GaAl2InO6 [R3], +0.75% shear strain between [1-100] and [0001] / PBEsol (remark: doubtful: the differences between the cells may be largely numerical noise or rounding) / electron band mass 0.29 mₑ